DFT results

## VNbN2 [Pmm2]
DFT-PBEsol results
lowest optical phonon at the zone centre (negative if imaginary): 263.7 cm⁻¹